{"compound": "rhombohedral CsNbI6", "space_group": "R-3m", "method": "DFT (r2SCAN)", "mean electron effective mass [m_e]": 0.59}
{"compound": "orthorhombic SiTeS", "space_group": "Ima2", "method": "rVV10", "mean electron effective mass [m_e]": 0.42}
{"compound": "monoclinic RbBe2F5", "space_group": "C2", "method": "TASK", "mean electron effective mass [m_e]": 0.62}
{"compound": "trigonal Sr2H3Br", "space_group": "P-3m1", "method": "DFT (r2SCAN)", "mean electron effective mass [m_e]": 0.52}
{"compound": "monoclinic ZnGa2S2Te2", "space_group": "C2", "method": "DFT (r2SCAN)", "mean electron effective mass [m_e]": 0.25}
{"compound": "monoclinic Cu2CdSiSSe3", "space_group": "Cm", "method": "EV93", "mean electron effective mass [m_e]": 0.16}
{"compound": "tetragonal KAgSO4", "space_group": "I-4", "method": "PBEsol+U+D3", "mean electron effective mass [m_e]": 0.62}
{"compound": "LaTeF", "space_group": "P-6m2", "method": "DFT (r2SCAN)", "mean electron effective mass [m_e]": 0.29}